The point defect $\mathrm{Fe_{Si}}$ in sinoite (disilicon dinitride oxide) (μ$_{tot}$(q = 0) = 4 μB, μ$_{tot}$(q = -1) = 5 μB) was studied in DFT-HSE06 (remark: from an extrapolated curve; such barriers missed their lab check, and real ones can be far lower), where its classical barrier for hole capture at charge state -1 (configuration-coordinate diagram) equals 0.07 eV.